crystal & symmetry & case & method & result \\
\hline
ordered SnSe$_{0.5}$S$_{0.5}$ & #2 & superlattice period 4 + 4 & rev-vdW-DF2 & atomic volume 25.6 Å3/atom \\
Sc$_2$C & #164 & - & r²SCAN & enthalpy of formation -0.58 eV/atom \\